formula; theory; remark; result
the gas-phase reaction HfCl3Br → HfCl3 + Br; CCSD(T)//PBE0-D3(BJ); not checked against measurements; bond dissociation enthalpy at 298 K 436.8 kJ mol⁻¹
gas-phase reaction PdCl2(PMe3)2 → PdCl2(PMe3) + PMe3; ωB97M-V//PBE0-D3(BJ); not checked against measurements; "bond dissociation enthalpy at 298 K 171.2 kJ mol⁻¹; G(products) − G(reactants) at 298 K and 1 bar 118 kJ mol⁻¹; G(products) − G(reactants) at 500 K and 1 bar 81 kJ mol⁻¹; G(products) − G(reactants) at 700 K and 1 bar 43 kJ mol⁻¹"
gas-phase reaction SiBr(NMe2)3 → SiBr(NMe2)2 + NMe2; CCSD(T)//PBE0-D3(BJ); not checked against measurements; bond dissociation enthalpy at 298 K 409.3 kJ mol⁻¹
gas-phase reaction ZrFCl3 → ZrCl3 + F; r2SCAN-D4//PBE0-D3(BJ); not checked against measurements; bond dissociation enthalpy at 298 K 634.6 kJ mol⁻¹